formula; symmetry; method; result
CoRh2Zn; Fm-3m; r2SCAN; magnetization M 0.96 μ_B/atom
NaCa5Nb6O19; C2; r2SCAN; average volume per atom 13.1 Å³ per atom
Ba₄Al₆O₁₂Te; I4̄3m; HSE06; "theoretical direct gap E_g^dir 3.71 eV; bandgap calculated with spin–orbit coupling (SOC) 3.51 eV"
Y₂Ge₃Cl; Cmcm; r²SCAN+rVV10; incompressibility 76 GPa
LiGaSiTeS3; P1; r2SCAN; formation energy from the elements -0.84 eV per atom
TaNi12Ge3; P4/mmm; r2SCAN; incompressibility 220 GPa
GaZr4Sn3Te2Se2; P-42m; r2SCAN; average volume per atom 22.6 Å³ per atom
Ti₂Si; Immm; r2SCAN; "mass density 4.49 g/cm3; decomposition energy ΔE_d (compound minus competing phases) 205 meV per atom; cohesive energy 5.19 eV per atom; electronic DOS g(E_F) 0.59 per eV per atom"